| crystal | symmetry | case | theory | remark | result |
|---|---|---|---|---|---|
| isolated Al adatom on Al(111) with 0.25 ML of Zr substituted into the surface layer | - | - | transition-state theory on PBEsol with r²SCAN+rVV10's prefactor | not checked against measurements; the added element's arrangement is assumed; only a scale, as the barrier is under 3 kT | hop frequency per pathway in the easiest direction at 400 °C 3.7e+11 s⁻¹ |
| extra Pt atom in fluorosilicate glass (SiOF) with 7% F | - | defect charge 0, ensemble average over cells | PBEsol on r²SCAN geometries | not checked against measurements; the glass is a bond-switching model | activation barrier for moving 10 Å from the ground-state site 1.39 eV |
| Hf(C₂H₅)I₃···Al(C₂H₅)₂I product complex formed by gas-phase ligand exchange between HfI₄ and Al(C₂H₅)₃ | - | in the singlet electronic state | PBE0-D3(BJ)//ωB97X-D3(BJ) | not checked against measurements | enthalpy change from the free reactants at 298 K -90.8 kJ/mol |
| Zr–O bond cleavage in Zr(OH)F₂-OZr(OH)₃ (a cluster model of ZrO₂) by HF₂⁻ in aqueous solution | - | microsolvated by 3 extra waters, 1 mol/L etchant, metal binds the entering ligand first | ωB97M-V/C-PCM//B3LYP-D4 | this method missed its lab check; the change with temperature is unreliable; the metal has fewer neighbors than in many solids, so may react far more easily than its film; the metal may hold too few waters; ωB97M-V's barriers on metals are below measured ones; forms with a further bridge, which can be much lower, were left out | common logarithm of the transition-state theory (TST) rate per bond per second in 1 molar etchant at 80 °C 6.4 |
| (Pb, H) co-doped rutile TiO₂ (1 Ti-site Pb and 2 interstitial H in 16 f.u.) | - | configuration: lowest energy found, geometry: stress-free, space group: P1, axes: ideal rutile with a ≤ b, single domain, 0 K, fixed strain | DFT-PBEsol | the same calculation in r2SCAN+rVV10 missed its lab check; the rutile cell can't hold a distortion that may lower it; the cell is polar, so this may be a frozen ferroelectric's response; the gap is narrow, which makes responses unsure; undoped rutile TiO2 comes out much too soft | effective dielectric constant along the c axis over a ±1 MV/cm field range 193; induced polarization at 1 MV/cm in the stiffer direction along the c axis 13.61 μC cm⁻²; Wst at 1 MV/cm (along c, stiffer sense) 6.27 J/cm³; induced polarization at 1 MV/cm in the softer direction along the c axis 20.34 μC cm⁻²; stored energy density W at E = 1 MV/cm (E ∥ c, softer sense) 10.33 J/cm³ |
| hydroxyl-terminated wurtzite ZnO(0001) with bridging OH at a surface density of 5.6 nm⁻² | - | surface O atom (bonded to Zn, and to Hf of the adsorbate; 0.6 Å above the adsorbate-free surface's top heavy atom) beside the adsorbed product of the step O-H* + Hf(NMe2)4 → O-Hf(NMe2)3* + HNMe2, surface concentration Γ = 0.92 nm⁻² | HSE06 ΔSCF on r²SCAN+rVV10 geometries | its lab check passed, but had no case like this; the slab has an unscreened polarization field; the slab's own field lowers the top's lines by roughly 0.2 eV against the substrate's; the product may have lower forms | O 1s core-level binding energy (CLBE, from the surface's pre-adsorption vacuum level, aligned to one measured peak) 532.22 eV; O 1s binding energy shift relative to the substrate peak -0.90 eV |
| amorphous In-Ga-Zn-O (In:Ga:Zn = 1:3:2) | - | O atom (bonded to 1 In, 1 Ga and 2 Zn at 1.85 to 2.41 Å), pristine structure from quench run 8 | LAK on r²SCAN geometries | such values missed their lab check; a learned potential made the glass | ¹⁷O quadrupole coupling C_Q (eQV_zz/h) -2.02 MHz |
| a Si vacancy near the interface of SiO2 on the polar faces of 4H-SiC (model 3) | - | 0.6 Å into the 4H-SiC from interface 1, the Si face, (0001), of 4H-SiC against SiO2, at a site bonded to 3 C + 1 O | HISS | one site in one model; shallow levels aren't counted; the defect moves or rebonds away from this site; includes a wider rearrangement of the stack; its rebonding leaves an atom further out short of a bond; a broken-symmetry spin state | equilibrium defect charge at EF − EV = 0, referenced to the 4H-SiC valence band 2 e; stable charge q for a Fermi energy at the 4H-SiC conduction-band edge -3 e |
| amorphous In-Ga-Zn-O (In:Ga:Zn = 1:3:6) | - | metal with a share of the trapped electrons at interstitial H (charge -1; with two electrons trapped on metals) | LAK on r²SCAN geometries | such values missed their lab check; a learned potential made the glass; some sites may ionize in a larger cell; some sites include a lasting rearrangement of the glass; most sites are probably less stable than at charge +1 | average absolute value of e²qQ/h (C_Q) for ⁷¹Ga at 11 such sites occupied by gallium 20.9 MHz; ⁷¹Ga nuclear quadrupole coupling constant C_Q (smallest absolute value, 11 sites with Ga in that position) 11.3 MHz; greatest absolute value of e²qQ/h (C_Q) for ⁷¹Ga among 11 such sites occupied by gallium 28.0 MHz; standard deviation (1σ) of the magnitude of the ⁷¹Ga quadrupolar coupling constant C_Q over 11 sites where that atom is Ga 4.6 MHz |
| pristine (110) facet of rutile-type TiO₂ | - | C atom (in C6H18HfN3; bonded to 3 H and N; one of 6 alike) of reacted Hf(NMe2)4 (split into C6H18HfN3 (on O and Ti) and C2H6N (on Ti)), surface concentration Γ = 0.87 nm⁻² | r²SCAN on r²SCAN+rVV10 geometries | other products may be lower | net Bader charge of the carbon atom in the ground state 0.32 e; net Bader charge of the core-ionized carbon atom, core-hole charge included -0.80 e; screening electrons gained by the adsorbate with the core hole (Bader count, which overstates charge transfer) 0.20; spread of the C 1s initial-state shifts across like atoms (highest minus lowest) 0.52 eV |
| reaction Si3H8* → SiH3SiH2SiH2* + H* on Si-terminated PtSi(011) (axes b < a < c) precovered with 4.4 PF3 per nm² | - | simulation cell of 1.58 nm² in the surface plane | harmonic transition-state theory on optB88-vdW//rev-vdW-DF2 | the same calculation in rev-vdW-DF2 missed its lab check on clean surfaces' barriers; the layer has a lower arrangement that the search missed; the search may have missed a lower arrangement of the layer; the saddle is mainly another motion than the bond's breaking | log₁₀ of the forward rate constant kf (s⁻¹) at 200 °C 4.6; log₁₀ of the forward rate constant kf (s⁻¹) at 300 °C 5.7; log₁₀ of the forward rate constant kf (s⁻¹) at 400 °C 6.4; common logarithm of the reaction probability per surface collision from the gas phase at 300 °C, layer blocking not included -4.7 |
| ordered Hf₀.₅Zr₀.₅O₂ | Pc, #7 | vacancy–vacancy defect pair (V_O–V_Zr), at an O site coordinated by 2 Hf and 1 Zr (mean distance 2.11 Å), magnetic moment 1 μB in charge state +1 and 0 μB in charge state 0, metastable configuration in charge state 0 | DD-r²SCAN | such values missed their lab check | ΔE_rel at q = +1, initial geometry q = 0 1.56 eV; S (q = +1, from the q = 0 geometry) 39; accepting-mode phonon energy ħΩ for charge state +1, along the +1/0 configuration coordinate 36 meV; ΔE_rel at q = 0, initial geometry q = +1 1.65 eV; S (q = 0, from the q = +1 geometry) 38; accepting-mode phonon energy ħΩ for charge state 0, along the +1/0 configuration coordinate 39 meV |